Simulation summary

- Hf2SSe3 (Pmn21), sheet, 1 layer: HISS conduction-band effective mass 0.35 mₑ
- copper(II) tetracyanoborate, neutral C monovacancy (site 1 of 3) in a sheet, pure-element reservoirs, 19-atom supercell: r2SCAN+D4 E_form 2.16 eV
- Cs2TeCl4Br2(100) slab (I4/mmm), 3.8 Å thin film: DFT-HSE06 ionization energy 6.72 eV
- Hf2NbMoC4 (R3m): DFT-PBEsol electronic density of states near the Fermi level (within about 0.2 eV) 0.326 states/eV per atom